Calculated properties

Q: What does DFT-r2SCAN give for the dilute limit of Be doping in FeCo$_{3}$B$_{4}$ (Pm)?
A: The enthalpy of solution of Be substituting for Fe is -0.14 eV, the enthalpy of solution of Be substituting for Fe at the solubility limit is 0.36 eV and the ΔV per Be-for-Fe substitution is -2.1 Å3.